1. beta-Si3N4 in P63/m, P on Si's site next to a vacancy of N, charge +1, spin 1/2, on the N site with 3 Si at a mean 1.74 Å, about C1 symmetry, nucleus: N with 1 P at 1.68 Å and 2 Si at 1.75 to 1.77 Å, 1.68 Å from the atom with the most spin: DFT-HSE06 (remark: this charge is never the stable one) a_iso(¹⁴N) 15.4 MHz, b(¹⁴N) in A∥ = a + 2b 2.37 MHz, ¹⁴N quadrupole coupling constant e²qQ/h -3.04 MHz, nuclear quadrupole coupling asymmetry η 0.66, atomic spin population (Voronoi partitioning) 0.044 electrons, site-projected net spin of s character (PAW sphere) 0.005 electrons